First-principles data

Calculations on a Pb_{Si} center in α-quartz silica in P3₂21 (net spin moment: 0 μB for charge 0, 1 μB for charge -1) with hybrid DFT (HSE06) (remark: such values missed their lab check) yield a Franck–Condon shift d_FC in charge state 0, from the geometry of charge state -1 of 1.53 eV, a S_HR in charge state 0, from the geometry of charge state -1 of 66, an effective phonon energy ħΩ in charge state 0, along the 0/-1 configuration coordinate of 19 meV, a Franck–Condon shift d_FC in charge state -1, from the geometry of charge state 0 of 1.34 eV, a S_HR in charge state -1, from the geometry of charge state 0 of 51 and an effective phonon energy ħΩ in charge state -1, along the 0/-1 configuration coordinate of 21 meV.